Compound, Symmetry, System, Functional, Remark, Result, experimental value
Ca4NiO6, R-3c, "(11-20) surface, no spin", r2SCAN meta-GGA, -, surface energy 1.10 J/m², -
EuErTe2, R-3m, -, r2SCAN+rVV10, -, density 7.82 g/cm³; energy above competing phases -2 meV/atom; states at Fermi level 0.42 per eV per atom, -
Ba(O2)2, P-1, -, HSE06 hybrid DFT, -, largest atomic moment 0.34 μB; magnetisation 0.00 T; lead of parallel spins over the best other order -2 meV per magnetic atom, -
Rb8Ta6O19 (0001), R-3, -, r2SCAN meta-GGA, -, surface energy 0.15 J/m², -
La2(CN2)3, C2/c, -, HSE06 hybrid DFT, -, calculated least direct gap 4.10 eV; calculated band gap with spin-orbit coupling 3.96 eV, -
Y2GaCrO6, P21/c, -, HSE06 hybrid DFT, -, calculated band gap 4.53 eV, -
Sr16MgGe14ReO48, Fm-3m, -, r2SCANh, -, density 6.36 g/cm³, -
RbLiPbF6, P-31c, -, HSE06 hybrid DFT, -, calculated band gap 5.71 eV, -
RhPtBe2, Fm-3m, -, r2SCAN meta-GGA, -, density 12.09 g/cm³; energy above competing phases -34 meV/atom; cohesive energy 5.48 eV/atom; states at Fermi level 0.20 per eV per atom, -
FeSn(BO3)2 (10-14), R-3, slab: large, the study of adsorption in HSE06 (starting from r2SCAN's structures), -, adsorption energy of OH by HSE06 0.47 eV, -
HoSBr, Pmmn, -, HSE06 hybrid DFT, 4f levels left out, calculated band gap 3.77 eV, -
Ca3ZnO (110), Pm-3m, -, r2SCAN meta-GGA, -, work function 2.66 eV, -
Ba2Rh2Sn, Immm, -, r2SCAN meta-GGA, -, shear modulus 17 GPa; Young's modulus 46 GPa, -
Y2Ir2O7, Fd-3m, -, r2SCAN meta-GGA, -, energy of formation -2.30 eV per atom, -
In2Te5(II), C2/c, interstitial S, "the study of a defect (r2SCAN+rVV10, against HSE06's band edges)", -, "defect's formation energy in mid-gap, under the growth that favours it 1.13 eV; interstitial's formation energy in mid-gap, from its element 0.48 eV", -
Er2Mo2C3, C2/m, -, r2SCAN+rVV10, -, energy of formation -0.52 eV per atom, -
chalcopyrite CuGaS2, I-42d, -, HSE06+D3, -, net moment 0.00 μB per atom, -
CaCu2O2, I41/amd, -, r2SCAN+U+rVV10, -, energy of formation -1.63 eV per atom, -
Ac2HgS4, C2/m, -, r2SCAN meta-GGA, -, shear modulus 16 GPa; Young's modulus 42 GPa, -
Co3Al2Si3O12, Ia-3d, -, r2SCAN+U, -, net moment 0.00 μB per atom, -
fluorite CaF2, -, -, PBE0, -, energy of formation -4.10 eV per atom, "formation enthalpy -1228 kJ/mol, or -4.242 eV/atom (cubic)"
Mg8Sc15RhO32, R-3m, -, r2SCAN0, -, volume 11.7 Å³ per atom, -
ScRuSn, I4/mmm, -, r2SCAN meta-GGA, -, net moment 0.00 μB per atom, -
TmPtGa (101), Pnma, -, r2SCAN meta-GGA, "on (101), next to Ga, Pt and Tm", energy of N2's fragments side by side in r2SCAN -0.31 eV, -
YSc2O4 (111), Cmmm, -, r2SCAN+rVV10, -, surface energy 0.41 J/m², -
SrZnAsF, P4/nmm, -, r2SCAN meta-GGA, -, volume 19.2 Å³ per atom, -
HfPS, Immm, -, r2SCAN+rVV10, -, net moment 0.00 μB per atom, -
Cu2MgSiTeSe3 (001), Cm, -, r2SCAN meta-GGA, may be polar, surface energy 0.82 J/m², -
LaCuSi, P63/mmc, -, r2SCAN meta-GGA, -, energy of formation -0.67 eV per atom, -
Cd2Ir2O7, Fd-3m, -, r2SCAN+rVV10, -, shear modulus 87 GPa; Young's modulus 227 GPa, -
orthorhombic Cu2CdGeSe4, -, -, r2SCAN meta-GGA, -, shear modulus 25 GPa; Young's modulus 66 GPa, -
Sc2ON (0001), R-3m, -, r2SCAN+rVV10, -, surface energy 2.20 J/m², -